We ran r2SCAN+rVV10 on a (11-20) slab of CsBrF6 (cesium hexafluorobromate) (R-3) and found that its surface formation energy is 0.17 J/m^2.
When a Tl2Ho5Sb2(100) slab (Cmce) is calculated with DFT (r2SCAN), the surface formation energy is 0.75 J/m^2.
We ran DFT (r2SCAN) on a Zr2SrRaO6(201) slab (P4/mmm) (remark: perhaps lowered by a distortion) and found that its surface formation energy is 1.19 J/m^2.
We ran r2SCAN+rVV10 on the (001) surface of Y2SiTe (I41/amd) and found that its surface formation energy is 0.83 J/m^2.